Relaxed structures from a DFT study of Fe on Ga's site at the perfect screw dislocation in GaAs (F-43m)

They can include metastable forms and reference structures, such as a clean host or a free molecule. Learned potentials proposed many of the starting structures, and made any amorphous part.

The defect in the dipole's cell (As288FeGa287, charge +2, net moment 3 μB), relaxed in r2SCAN:
576
Lattice="21.2493 -19.6576 2.0034 20.655 19.6576 -2.0062 0 0 16.0337" pbc="T T T"
Ga 30.11 10.233 -0.975
As 13.841 9.346 -0.753
As 27.779 9.464 -0.756
Ga 13.835 6.889 -0.679
As 25.46 6.197 -0.566
Ga 16.152 10.182 -0.604
Ga 23.121 10.266 -0.572
As 16.152 12.642 -0.571
Ga 25.431 13.559 -0.597
As 18.507 6.127 -0.508
Ga 20.815 6.971 -0.492
As 20.808 9.425 -0.535
As 23.115 12.721 -0.512
Ga 18.462 13.479 -0.481
Ga 18.533 3.675 -0.361
As 18.439 15.933 -0.333
Ga 20.74 16.786 -0.301
Ga 40.726 0.401 0.025
As 20.664 19.235 -0.033
Ga 5.793 0.481 0.113
As 25.711 -3.655 0.401
Ga 14.123 -2.956 0.387
As 5.69 2.921 0.388
Ga 35.968 3.609 0.443
Ga 28.039 -2.856 0.493
Ga 8.005 3.692 0.624
As 11.855 -3.884 0.696
As 33.656 2.73 0.666
As 8.01 6.16 0.737
As 30.404 -6.94 0.842
Ga 11.814 -6.299 0.774
Ga 31.301 6.943 0.896
As 10.335 9.401 0.982
As 31.293 9.401 0.977
As 9.462 -6.972 1.119
Ga 10.329 6.936 1.064
Ga 32.707 -6.115 1.179
As 28.957 6.21 1.203
Ga 12.663 10.181 1.198
As 32.679 -3.606 1.252
As 12.725 2.782 1.331
Ga 28.889 3.777 1.261
Ga 26.614 10.283 1.287
As 15.015 6.091 1.369
Ga 24.291 7.007 1.448
As 17.322 9.383 1.416
As 24.294 9.459 1.417
As 26.617 12.741 1.36
Ga 14.972 13.476 1.404
Ga 7.044 -2.769 1.527
Ga 35.012 -2.849 1.538
Ga 15.026 3.632 1.52
As 21.984 6.161 1.521
Ga 17.327 6.925 1.471
Ga 19.634 10.22 1.469
As 19.626 12.675 1.517
Ga 21.935 13.517 1.516
As 4.742 -3.64 1.582
As 26.614 2.941 1.579
As 10.714 -0.571 1.663
As 19.705 2.852 1.68
Ga 22.001 3.709 1.663
As 21.902 15.969 1.674
As 34.859 -0.376 1.863
Ga 12.946 0.367 1.921
Ga 26.636 0.518 1.93
As 17.502 -0.454 2.027
As 24.386 -0.395 1.998
Ga 2.287 0.438 2.002
Ga 19.791 0.405 1.974
Ga 37.207 0.381 2.016
As 6.961 -0.335 2.096
As 20.008 -16.806 2.295
Ga 22.313 -15.955 2.309
As 22.206 -3.688 2.299
Ga 17.57 -2.906 2.281
Ga 24.51 -2.843 2.342
As 22.286 -13.5 2.449
As 19.926 -6.986 2.449
As 15.27 -3.754 2.408
As 37.177 2.826 2.392
Ga 4.537 3.727 2.41
Ga 17.633 -12.744 2.495
Ga 24.598 -12.666 2.522
As 17.623 -10.284 2.548
Ga 19.938 -9.445 2.498
Ga 15.281 -6.209 2.543
Ga 22.237 -6.146 2.455
As 15.312 -13.58 2.596
As 24.594 -10.206 2.554
As 26.909 -6.91 2.617
As 29.252 -3.634 2.647
Ga 10.613 -2.916 2.615
Ga 26.907 -9.37 2.686
As 9.176 3.01 2.725
Ga 32.531 3.665 2.735
Ga 12.969 -9.481 2.759
As 12.97 -7.032 2.775
Ga 29.241 -6.12 2.798
As 32.474 6.118 2.848
Ga 30.114 10.243 3.035
Ga 9.078 0.605 3.071
As 11.522 6.106 3.135
As 33.914 -7.016 3.176
Ga 8.291 -6.101 3.187
As 30.147 3.016 3.212
Ga 11.523 3.637 3.231
Ga 13.838 6.917 3.329
Ga 27.779 7.001 3.256
As 13.829 9.381 3.253
As 27.786 9.456 3.257
As 8.316 -3.632 3.362
Ga 31.55 -2.941 3.352
As 25.46 6.198 3.448
Ga 16.146 10.198 3.396
Ga 23.117 10.258 3.436
As 16.139 12.662 3.423
Ga 25.427 13.55 3.404
As 36.207 -3.712 3.529
As 18.499 6.115 3.498
Ga 20.808 6.962 3.516
As 20.805 9.416 3.471
As 23.112 12.711 3.494
Ga 18.454 13.488 3.524
Ga 3.548 -2.833 3.644
As 16.215 2.809 3.584
Ga 18.522 3.659 3.648
Ga 25.453 3.755 3.594
Ga 38.521 -2.894 3.682
As 23.166 2.89 3.689
As 18.427 15.944 3.672
Ga 20.731 16.794 3.709
As 38.463 -0.444 3.948
Ga 29.856 0.748 3.87
As 3.391 -0.395 3.988
As 20.959 -0.424 3.998
As 27.77 -0.391 4
Ga 16.262 0.37 3.971
Ga 23.231 0.443 3.967
Ga 40.757 0.408 3.999
As 20.647 19.242 3.989
As 13.937 -0.484 4.072
Ga 5.658 0.437 4.075
Ga 33.945 0.421 4.058
As 23.483 -16.772 4.289
Ga 18.835 -15.992 4.329
As 18.738 -3.727 4.299
Ga 21.035 -2.875 4.272
Ga 18.763 -6.182 4.447
As 25.682 -3.653 4.418
Ga 14.078 -2.929 4.393
As 5.711 2.904 4.397
As 18.807 -13.537 4.478
As 25.763 -13.477 4.533
Ga 21.12 -12.697 4.462
As 21.107 -10.241 4.505
Ga 23.421 -9.406 4.542
As 16.454 -7.022 4.533
As 23.407 -6.947 4.486
Ga 28 -2.857 4.535
As 31.733 -0.602 4.479
Ga 36.006 3.647 4.458
Ga 14.153 -12.759 4.646
Ga 16.461 -9.477 4.569
Ga 25.722 -6.118 4.58
Ga 28.076 -12.661 4.704
As 14.147 -10.309 4.716
As 28.076 -10.208 4.712
As 11.745 -3.666 4.681
As 33.691 2.812 4.658
Ga 7.998 3.828 4.684
Ga 11.76 -6.15 4.775
As 7.988 6.249 4.761
Ga 30.403 -9.437 4.94
As 30.413 -6.978 4.86
Ga 31.29 6.95 4.915
As 10.339 9.404 4.995
As 31.288 9.405 4.987
As 9.453 -6.952 5.133
Ga 10.333 6.946 5.072
Ga 32.766 -6.308 5.186
As 28.961 6.177 5.228
Ga 12.666 10.171 5.243
As 32.813 -3.884 5.268
Ga 26.603 10.286 5.289
As 12.719 2.732 5.369
Ga 28.92 3.729 5.355
As 15.008 6.073 5.373
As 17.318 9.38 5.414
As 24.288 9.455 5.426
As 26.601 12.737 5.368
Ga 14.985 13.442 5.435
Ga 7.063 -2.812 5.501
Ga 15.023 3.608 5.535
As 21.98 6.16 5.53
Ga 17.32 6.919 5.475
Ga 24.286 7.004 5.461
Ga 19.632 10.22 5.472
As 19.627 12.678 5.518
Ga 21.939 13.522 5.519
As 4.748 -3.656 5.581
Ga 35.087 -2.944 5.571
As 26.617 2.921 5.6
Ga 9.041 0.552 5.676
As 19.702 2.852 5.687
Ga 21.998 3.708 5.675
As 21.912 15.977 5.674
As 35.154 -0.494 5.939
As 17.5 -0.461 5.974
As 6.833 -0.393 6.027
As 24.362 -0.396 6.018
Ga 2.286 0.439 6.047
Ga 19.779 0.403 5.951
Ga 37.4 0.384 6.02
Ga 26.622 0.488 5.971
Ga 12.85 0.326 6.136
As 20.013 -16.804 6.297
Ga 22.316 -15.959 6.312
As 22.196 -3.69 6.316
Ga 17.56 -2.91 6.276
As 15.263 -3.762 6.388
Ga 24.494 -2.841 6.366
As 37.205 2.816 6.394
Ga 4.535 3.725 6.392
As 22.29 -13.505 6.455
Ga 17.64 -12.729 6.507
Ga 24.601 -12.669 6.532
Ga 19.94 -9.439 6.51
As 19.925 -6.984 6.463
Ga 15.279 -6.216 6.539
Ga 22.234 -6.146 6.468
As 15.324 -13.558 6.617
As 17.626 -10.274 6.562
As 24.588 -10.214 6.561
As 26.897 -6.942 6.62
As 29.231 -3.686 6.636
Ga 12.964 -9.481 6.737
Ga 26.906 -9.401 6.69
As 12.961 -7.028 6.723
As 9.169 2.864 6.658
Ga 29.22 -6.149 6.798
Ga 10.611 -3.018 6.828
Ga 32.439 3.65 6.787
As 32.464 6.11 6.856
As 31.691 -0.644 7.011
Ga 30.106 10.238 7.046
As 10.697 -0.593 7.086
As 11.506 6.095 7.14
Ga 8.269 -6.11 7.207
Ga 31.58 -3.075 7.182
Ga 11.477 3.633 7.207
Ga 27.762 7.025 7.248
As 33.919 -7.033 7.252
As 30.124 2.858 7.298
Ga 13.836 6.883 7.337
As 13.841 9.337 7.264
As 27.775 9.468 7.254
As 8.273 -3.654 7.401
Ga 16.154 10.172 7.409
Ga 23.118 10.268 7.444
As 16.156 12.627 7.44
Ga 25.429 13.561 7.415
As 18.504 6.129 7.506
As 25.457 6.19 7.455
Ga 20.812 6.971 7.525
As 20.805 9.426 7.48
As 23.112 12.723 7.504
Ga 18.463 13.474 7.535
As 36.226 -3.761 7.581
Ga 3.562 -2.824 7.645
As 16.237 2.817 7.601
Ga 25.462 3.741 7.616
Ga 38.526 -2.908 7.708
As 23.163 2.891 7.7
Ga 18.531 3.675 7.657
As 18.444 15.928 7.684
Ga 20.743 16.785 7.716
Ga 33.852 0.334 7.88
As 38.475 -0.461 8.013
As 3.486 -0.382 8.005
As 20.912 -0.421 8.009
As 27.77 -0.403 7.988
Ga 16.427 0.381 7.975
Ga 23.193 0.444 7.978
Ga 40.752 0.404 8.037
As 20.662 19.233 7.991
As 14.188 -0.506 8.059
Ga 5.791 0.48 8.13
As 23.478 -16.768 8.301
Ga 18.85 -15.986 8.34
As 18.718 -3.722 8.307
Ga 21.016 -2.871 8.28
Ga 29.976 0.555 8.309
As 25.688 -3.668 8.42
Ga 14.124 -2.956 8.404
As 5.688 2.919 8.406
As 18.814 -13.535 8.485
As 25.765 -13.477 8.545
Ga 21.125 -12.697 8.468
As 21.109 -10.243 8.512
As 16.44 -7.015 8.544
As 23.407 -6.953 8.494
Ga 18.751 -6.178 8.456
Ga 27.996 -2.829 8.513
Ga 35.992 3.613 8.451
Ga 16.451 -9.471 8.579
Ga 23.421 -9.409 8.551
Ga 25.719 -6.125 8.583
As 33.68 2.735 8.621
Ga 8.003 3.689 8.641
Ga 14.139 -12.743 8.659
Ga 28.072 -12.642 8.749
As 14.128 -10.282 8.725
As 28.076 -10.193 8.738
As 11.855 -3.884 8.712
Ga 11.813 -6.298 8.792
As 8.008 6.155 8.755
As 30.407 -6.966 8.866
Ga 31.289 6.962 8.921
Ga 30.408 -9.431 8.953
As 10.335 9.389 9.004
As 31.294 9.415 8.999
As 9.461 -6.968 9.136
Ga 10.328 6.928 9.083
Ga 32.724 -6.191 9.21
As 28.943 6.252 9.218
Ga 12.666 10.156 9.225
As 32.728 -3.715 9.295
As 12.725 2.782 9.35
Ga 28.946 3.831 9.281
Ga 26.609 10.293 9.297
As 15.014 6.091 9.389
As 17.32 9.381 9.436
As 24.292 9.463 9.432
As 26.615 12.749 9.373
Ga 14.986 13.43 9.431
Ga 7.042 -2.769 9.544
Ga 15.026 3.632 9.539
As 21.982 6.164 9.539
Ga 17.326 6.925 9.489
Ga 24.29 7.011 9.464
Ga 19.632 10.22 9.486
As 19.623 12.675 9.536
Ga 21.933 13.518 9.533
As 4.74 -3.639 9.597
Ga 35.055 -2.943 9.581
As 26.661 2.909 9.594
As 10.714 -0.571 9.679
As 19.702 2.855 9.699
Ga 21.998 3.71 9.683
As 21.899 15.969 9.694
As 34.951 -0.498 9.909
Ga 12.947 0.367 9.938
Ga 26.61 0.445 9.941
As 17.496 -0.452 10.05
As 24.345 -0.396 10.015
Ga 2.286 0.437 10.024
Ga 19.782 0.408 10.002
Ga 37.26 0.371 10.018
As 6.959 -0.335 10.114
As 20.016 -16.805 10.311
Ga 22.318 -15.953 10.326
As 22.192 -3.693 10.315
Ga 17.569 -2.904 10.301
As 15.27 -3.752 10.427
Ga 24.488 -2.84 10.356
As 37.181 2.811 10.402
Ga 4.535 3.726 10.428
As 22.288 -13.5 10.466
Ga 17.634 -12.742 10.512
Ga 24.598 -12.667 10.539
Ga 19.936 -9.446 10.515
As 19.922 -6.989 10.466
Ga 22.231 -6.148 10.472
As 15.317 -13.583 10.611
As 17.623 -10.285 10.565
As 24.592 -10.208 10.57
As 26.906 -6.916 10.629
Ga 15.282 -6.205 10.562
As 29.26 -3.643 10.631
Ga 10.614 -2.915 10.632
Ga 26.905 -9.373 10.703
As 9.175 3.009 10.743
Ga 12.97 -9.474 10.779
As 12.972 -7.027 10.793
Ga 29.233 -6.115 10.805
Ga 32.491 3.646 10.753
As 32.487 6.106 10.847
Ga 30.036 0.616 10.877
Ga 9.077 0.604 11.086
Ga 30.116 10.251 11.054
As 33.923 -7.052 11.214
Ga 8.291 -6.099 11.204
As 30.136 3.018 11.233
As 11.522 6.104 11.155
Ga 31.575 -2.966 11.324
Ga 11.523 3.636 11.251
Ga 27.767 7.041 11.258
As 13.831 9.376 11.283
As 27.78 9.485 11.271
As 8.316 -3.63 11.379
Ga 13.838 6.914 11.353
Ga 16.149 10.19 11.424
Ga 25.427 13.549 11.422
As 18.499 6.117 11.518
As 25.463 6.199 11.457
Ga 20.808 6.964 11.533
As 20.804 9.418 11.489
Ga 23.117 10.26 11.453
As 16.142 12.647 11.459
As 23.112 12.713 11.511
Ga 18.454 13.485 11.548
As 36.234 -3.779 11.561
As 16.214 2.811 11.603
Ga 25.471 3.748 11.568
Ga 38.527 -2.91 11.705
Ga 3.546 -2.835 11.663
As 23.177 2.895 11.703
Ga 18.52 3.662 11.667
As 18.424 15.94 11.701
Ga 20.727 16.791 11.732
As 27.937 -0.329 11.922
As 38.452 -0.462 11.979
As 3.388 -0.396 12.009
As 20.962 -0.421 12.025
Ga 16.261 0.373 11.993
Ga 23.234 0.449 11.99
Ga 40.746 0.399 12.027
As 20.638 19.24 12.016
As 13.936 -0.483 12.092
Ga 33.969 0.335 12.051
Ga 5.656 0.437 12.094
As 31.727 -0.604 12.151
As 23.48 -16.773 12.309
Ga 18.837 -15.998 12.346
As 18.74 -3.725 12.319
Ga 21.038 -2.872 12.291
As 25.693 -3.643 12.413
Ga 14.08 -2.927 12.412
As 5.711 2.905 12.415
As 18.807 -13.542 12.494
Ga 21.119 -12.698 12.479
As 21.107 -10.241 12.521
As 23.411 -6.943 12.499
Ga 18.765 -6.18 12.465
Ga 27.992 -2.774 12.468
Ga 36.01 3.631 12.474
As 25.761 -13.478 12.551
Ga 16.464 -9.474 12.586
Ga 23.422 -9.403 12.558
As 16.457 -7.02 12.551
Ga 25.725 -6.106 12.587
As 33.71 2.759 12.631
Ga 14.157 -12.758 12.659
Ga 28.074 -12.663 12.721
As 14.152 -10.308 12.732
As 28.074 -10.209 12.728
As 11.747 -3.663 12.699
Ga 7.998 3.829 12.702
Ga 11.762 -6.146 12.792
As 7.988 6.252 12.778
As 30.407 -6.979 12.868
Ga 31.302 6.944 12.914
Ga 30.399 -9.436 12.954
As 10.337 9.412 13.012
As 31.297 9.402 13.001
Ga 10.333 6.951 13.089
As 9.454 -6.945 13.153
Ga 32.756 -6.31 13.204
As 28.956 6.23 13.222
As 32.804 -3.894 13.266
Ga 28.919 3.798 13.259
Ga 12.661 10.185 13.265
Ga 26.604 10.288 13.312
As 12.719 2.732 13.388
As 15.01 6.073 13.394
As 17.321 9.379 13.441
As 24.289 9.456 13.442
As 26.602 12.738 13.389
Ga 7.063 -2.812 13.518
As 21.982 6.162 13.546
Ga 17.322 6.919 13.498
Ga 24.289 7.005 13.468
Ga 19.634 10.221 13.493
As 19.629 12.677 13.54
Ga 14.976 13.453 13.461
Ga 21.941 13.522 13.539
As 4.748 -3.657 13.599
Ga 35.084 -2.966 13.561
As 26.64 2.944 13.591
Ga 15.024 3.608 13.555
Ga 9.042 0.552 13.693
As 19.704 2.854 13.703
Ga 22 3.711 13.681
As 21.913 15.977 13.694
Ga 26.712 0.503 13.871
As 35.087 -0.558 14
As 17.504 -0.459 13.996
As 6.834 -0.392 14.044
As 24.434 -0.384 14.016
Ga 37.331 0.342 14.046
Ga 19.784 0.405 13.975
Ga 2.28 0.438 14.068
Ga 12.849 0.327 14.154
As 20.003 -16.811 14.319
Ga 22.308 -15.963 14.332
As 22.216 -3.68 14.33
Ga 17.564 -2.908 14.294
As 15.265 -3.76 14.407
Ga 24.521 -2.832 14.367
As 37.179 2.79 14.42
Ga 4.533 3.727 14.409
As 22.287 -13.507 14.473
Ga 17.639 -12.733 14.523
Ga 24.599 -12.668 14.549
Ga 19.942 -9.437 14.527
As 19.932 -6.98 14.48
Ga 22.243 -6.139 14.483
As 15.326 -13.57 14.628
As 17.629 -10.276 14.578
As 24.589 -10.212 14.578
As 26.898 -6.935 14.63
Ga 15.281 -6.213 14.556
As 29.213 -3.667 14.598
Ga 12.969 -9.478 14.75
Ga 26.906 -9.395 14.704
As 12.964 -7.025 14.74
As 31.749 -0.583 14.666
As 9.17 2.866 14.675
Ga 29.218 -6.131 14.801
Ga 10.611 -3.017 14.845
Ga 32.528 3.617 14.759
As 32.478 6.09 14.86
Ga 31.534 -2.998 15.117
As 10.696 -0.593 15.104
Ga 8.27 -6.109 15.225
As 30.124 3.013 15.234
Ga 11.478 3.637 15.224
As 11.507 6.1 15.156
As 33.909 -7.015 15.276
Ga 29.812 0.649 15.309
Ga 27.771 7.019 15.267
As 8.274 -3.653 15.419
As 36.203 -3.748 15.606
As 16.239 2.816 15.618
Ga 25.453 3.751 15.587
Ga 38.507 -2.905 15.732
Ga 3.563 -2.826 15.664
As 23.165 2.891 15.708
Fe 33.743 0.406 15.837
As 38.442 -0.458 16.043
As 3.489 -0.383 16.021
As 20.946 -0.417 16.021
As 27.807 -0.404 16.035
Ga 16.426 0.38 15.992
Ga 23.24 0.444 15.978
As 14.187 -0.506 16.076
As 23.475 -16.769 16.32
As 18.729 -3.718 16.323
Ga 21.03 -2.867 16.294
Ga 18.826 -16.001 16.361
As 18.808 -13.545 16.502
Ga 21.12 -12.701 16.485
As 21.11 -10.244 16.529
As 23.415 -6.947 16.51
Ga 18.756 -6.176 16.472
As 25.766 -13.474 16.561
Ga 16.454 -9.471 16.594
Ga 23.424 -9.406 16.568
As 16.444 -7.013 16.56
Ga 25.731 -6.119 16.598
Ga 14.146 -12.744 16.668
As 14.13 -10.283 16.739
Ga 28.074 -12.635 16.765
As 28.078 -10.183 16.753
Ga 30.41 -9.413 16.967
